First-principles data

When MgCd4S3Se2(11-20) in R3m (4.2 Å slab) is calculated with PBEsol, the electron affinity is 3.74 eV.